compound, space group, case, method, remark, result
wurtzite AlN, P63mc, "C on N's site next to interstitial H, charge +4, C1 symmetry, local vibrational mode: the highest of 4, mainly a stretch of C-H", r2SCAN, the structure may be metastable in r2SCAN, ν_anh(0→1) of the uncoupled mode 3049 1/cm; anharmonic wavenumber of the first overtone 5969 1/cm; ν_anh(0→1) with D replacing H 2263 1/cm; anharmonic H/D frequency ratio 1.348; anharmonic frequency shift relative to the harmonic value -4.1 %
4H-SiC, P63mc, "Al on Si's site next to B on Si's site, in its lowest form at each charge", DD-r2SCAN, not checked against measurements, "defect relaxation volume for q = 0 0.0 Å^3; biaxial strain coefficient of the formation energy, (001) plane, tensile strain positive, charge state q = 0 -1 meV/%; lowest slope of formation energy vs. tensile strain among defect orientations, uniaxial stress along [100], charge 0 -5 meV/%; strain derivative of the defect formation energy for uniaxial stress along [100] (tensile strain positive), charge state 0, maximum over defect orientations 2 meV/%"
N replacing O near the interface of an amorphous Al₂O₃ layer on amorphous InGaZnO₄, -, "0.4 Å into the amorphous Al2O3 from interface 2, at a site bonded to 2 Al + 2 In", r2SCAN, one site in one model; a metastable level in HSE06; the glass itself may hold the carrier; includes a wider rearrangement of the stack; not converged with the cell's size; an unsure charge correction; the same calculation in HSE06 missed its lab check, (+4/+3) charge transition level above the VBM of amorphous InGaZnO₄ 1.11 eV
low-density a-InGaZnO₄ model with ρ = 4.75 g·cm⁻³, -, "10 O atoms (those within 4 Å of the defect) at an O vacancy (charge 0; the missing O was bonded to 2 In and 1 Ga; nearest metals In at 1.5 Å, Ga at 1.7 Å, Zn at 2.5 Å, In at 2.7 Å and Ga at 3.0 Å)", r2SCAN, not checked against measurements; a learned potential made the glass; includes a lasting rearrangement of the glass, initial-state ⟨EB(defect) − EB(no defect)⟩ for the O 1s level of the same atoms 0.03 eV